A neutral Ag vacancy in AgHg2GaS4 (I-42m) was studied in r2SCAN with the RPA's correction, where its RPA-corrected silver vacancy formation energy equals 1.30 eV.